DFT results

Task: estimate the MACE-MPA-0 (machine-learned potential) result for Ca2OsBiO6 [R-3].
Answer: compression modulus 117 GPa